Calculated properties

Task: estimate the r2SCAN, for the best-conducting or the mean polarisation result for CsKAu in Pnma, #62.
Answer: lowest plasmon energy (best-conducting or mean polarization) 2.29 eV

Task: estimate the r2SCAN, for the best-conducting or the mean polarisation result for C15 MgZn2 in Fd-3m, #227.
Answer: lowest plasmon energy (best-conducting or mean polarization) 12.03 eV

Task: estimate the r2SCAN, for the best-conducting or the mean polarisation result for Lu3Pd2CuAl3 in P-62m, #189.
Answer: lowest plasmon energy (best-conducting or mean polarization) 15.01 eV

Task: estimate the r2SCAN, for the best-conducting or the mean polarisation result for C14 VBe2 in P63/mmc.
Answer: lowest plasmon energy (best-conducting or mean polarization) 20.54 eV

Q: What does PBE, for the best-conducting or the mean polarisation give for Sn2TaS2 in R3m, #160 (wavelength: 633, thickness: 10)?
A: The lowest plasmon energy (best-conducting or mean polarization) is 18.15 eV.

Q: What does r2SCAN, for the best-conducting or the mean polarisation give for BaZrSe2 in P4/mmm, #123?
A: The lowest plasmon energy (best-conducting or mean polarization) is 0.74 eV.

Q: What does PBEsol, for the best-conducting or the mean polarisation give for SrPd2Tl2 in I4/mmm, #139 (wavelength: 633, thickness: 10)?
A: The lowest plasmon energy (best-conducting or mean polarization) is 9.64 eV.

Q: What does r2SCAN, for the best-conducting or the mean polarisation give for Pd3Te2 in R32, #155?
A: The lowest plasmon energy (best-conducting or mean polarization) is 15.58 eV.

Q: What does r2SCAN, for the best-conducting or the mean polarisation give for Pd2Ga3 in P-3m1?
A: The lowest plasmon energy (best-conducting or mean polarization) is 13.96 eV.

Task: estimate the PBEsol, for the best-conducting or the mean polarisation result for Lu2MgPd3 in P4/mmm (wavelength: 633, thickness: 10).
Answer: lowest plasmon energy (best-conducting or mean polarization) 10.10 eV

Task: estimate the r2SCAN, for the best-conducting or the mean polarisation result for SnSbTe in P3m1.
Answer: lowest plasmon energy (best-conducting or mean polarization) 15.46 eV

Task: estimate the r2SCAN, for the best-conducting or the mean polarisation result for LiNiGe2 in Pbam, #55 (wavelength: 800, thickness: 10).
Answer: lowest plasmon energy (best-conducting or mean polarization) 17.66 eV